DFT results

1. amorphous InGaZnO4 (cooled at 3 K/ps), O atom (bonded to 3 In and 1 Zn; 2.59 Å from the defect) at an O vacancy holding two H (charge +2; as one H on metal and a hydroxyl; the missing O was bonded to 2 In and 1 Zn; nearest metals In at 2.1 Å, Zn at 2.1 Å, In at 2.2 Å, Ga at 2.9 Å and Zn at 3.4 Å): LAK on r²SCAN geometries (remark: such values missed their lab check; a learned potential made the glass) oxygen-17 quadrupolar coupling C_Q -2.61 MHz